First-principles data

compound, space group, system, functional, result
ZrPdIn2, P4/mmm, "point defect Ga_{In}, 1 in 16", DFT-PBEsol, density of states within about 0.4 eV of the Fermi level 0.447 states/eV per atom
Sr2ZnAl3, Cm, -, optB88-vdW, density of states within about 0.4 eV of the Fermi level 0.459 states/eV per atom
HfPtNi4, F-43m, "Pd substituting for Ni, 1 in 16", DFT-HSE06, density of states within about 0.4 eV of the Fermi level 0.557 states/eV per atom
CrRh7, Fm-3m, "neutral point defect V_{Rh} (next to 2 Cr and 10 Rh), 32-atom cell", DFT-r2SCAN, density of states within about 0.4 eV of the Fermi level 1.123 states/eV per atom; spin polarisation near the Fermi level 14.31 %; net spin moment of the cell 8.468 μB; largest spin moment on one atom 3.139 μB
Sc2Ru12P7, P-6, "neutral point defect V_{P} (5-fold site), 42-atom cell", DFT-PBEsol, density of states within about 0.4 eV of the Fermi level 0.628 states/eV per atom
La3RuIn, R3c, "point defect Mg_{In}, 1 in 6", MS1, density of states within about 0.4 eV of the Fermi level 0.797 states/eV per atom
SnGe3Si, Imm2, -, DFT-r2SCAN, density of states within about 0.4 eV of the Fermi level 0.034 states/eV per atom
Mo2Mn3Co, R-3m, -, DFT-r2SCAN, density of states within about 0.4 eV of the Fermi level 1.113 states/eV per atom; shear modulus (Hill average) 139.7 GPa; Young's modulus (Hill average) 363.0 GPa; elastic constant C11 511.5 GPa; elastic constant C12 214.2 GPa; elastic constant C13 192.9 GPa
Nb5Mo4Al, P4/mmm, "neutral point defect C_{i}, 40-atom cell", r²SCAN+SOC, density of states within about 0.4 eV of the Fermi level 0.648 states/eV per atom
V3Ag2SbS6, P-62m, "neutral point defect Vac_{V}, 36-atom cell", HSEsol, density of states within about 0.4 eV of the Fermi level 0.369 states/eV per atom
Sr3ZnN, R-3m, "point defect Al_{Zn}, 1 in 7", DFT-PBEsol, density of states within about 0.4 eV of the Fermi level 0.774 states/eV per atom
D022 niobium trialuminide, -, "point defect Mg_{Al} (site 1 of 2), 1 in 27", HISS, density of states within about 0.4 eV of the Fermi level 0.169 states/eV per atom